Simulation summary

compound	space group	case	theory	result
LiScH2F2	R3m	-	SevenNet-l3i5+D3(BJ) (machine-learned potential)	lowest optical phonon at the zone centre (negative if imaginary) -202.5 cm⁻¹
ordered Mg0.5Zn0.5O	P4/mmm	uniaxial strain ∥ [110]: -0.8%	DFT-PBE	lowest optical phonon at the zone centre (negative if imaginary) 176.7 cm⁻¹; mean electronic relative permittivity 4.298
wurtzite GaN	P63mc	+1.2% biaxial strain in the (0001) plane	DFT-PBE	lowest optical phonon at the zone centre (negative if imaginary) 137.9 cm⁻¹
Cu2Th	P6/mmm	-	MACE-MPA-0 (machine-learned potential)	lowest optical phonon at the zone centre (negative if imaginary) 110.0 cm⁻¹